r2SCAN+rVV10 run on Hg3Cd4Te6I2 (No. 8) finished: crystal density = 6.43 g/cc, energy of cohesion = 2.07 eV atom⁻¹
r2SCAN run on Sr3Ni8B8 (No. 2) finished: crystal density = 5.30 g/cc, energy relative to competing phases = 45 meV per atom, energy of cohesion = 5.20 eV atom⁻¹, density of states at the Fermi energy = 0.34 per eV per atom
r2SCAN+rVV10 run on AgI (No. 216) finished: G = 4 GPa, Young modulus = 12 GPa; vs expt.: AgI (β, P63mc): shear modulus = 4.4 GPa, Young's modulus = 12 GPa
r2SCAN+rVV10 run on rutile MgF2 finished: crystal density = 3.21 g/cc, energy relative to competing phases = -3810 meV per atom, energy of cohesion = 5.07 eV atom⁻¹; vs expt.: density = 3.177 g/cm³ (sellaite, X-ray), cohesive energy = 336.82 kcal/mol, or 4.8686 eV per atom (single crystal, atomization enthalpy at 298.15 K)
DD-r2SCANH with spin-orbit coupling run on BiGaO3 (No. 161) finished: DD-r²SCANH Eg(min. direct) − Eg(fundamental) = 0.18 eV
PBEsol+DMFT at 600 K with a fixed double counting, paramagnetic run on KFe3 (No. 166) finished: calculated paramagnetic-phase band gap from dynamical mean-field theory = 0.0 eV, maximum instantaneous local moment along a single axis (DMFT) = 2.58 μB, maximum persistent local magnetic moment along one axis in the paramagnetic state (DMFT) = 2.20 μB
r2SCAN+U run on V3O4 (C2/c) finished: bulk modulus B = 187 GPa
r2SCAN+U+rVV10 run on AuCrF7 (No. 2) finished: energy relative to competing phases = 10 meV per atom
r2SCAN run on BaMnSbSe4 (No. 12) finished: crystal density = 4.68 g/cc, energy relative to competing phases = 50 meV per atom
r2SCAN+U+rVV10 run on SnVO2 (No. 63) finished: volume per atom = 15.8 Å³ per atom
r2SCAN run on V6FeSn (No. 200) finished: ΔHf = -0.03 eV atom⁻¹
r2SCAN run on Mg3NbO5 (No. 1) finished: volume per atom = 10.4 Å³ per atom